Within harmonic transition-state theory on rev-vdW-DF2, the reaction MoO2Cl2* → MoOCl2* + O* on Mo(110) precovered with 8.0 Cl per nm² (1.12 nm² cell) (remark: this method missed its lab check on clean surfaces' barriers; the saddle has no imaginary mode on a rigid slab; the layer rearranges into a higher form than its reference, and a lower one may exist; may be too fast, as any rise to the separated fragments isn't counted) is found to have a log₁₀ of the reaction probability per gas-surface collision at 300 °C, without blocking by the layer of -0.3.